Calculated properties

Mn₆Mo₂W (Fmmm) by GAM (remark: doubtful) → formation enthalpy 0.22 eV per atom
Al₂Ga₃N₄P (Cm) by hybrid DFT (HSE06) → cell volume per atom 12.4 Å3/atom
As₂B₅Ga₂Sb₅ (R3m) by DFT (r2SCAN) → calculated band gap E_g 0.00 eV
Al₃La₃RhSn₂ (P6̄2m) by DFT (LDA) → formation enthalpy -0.73 eV per atom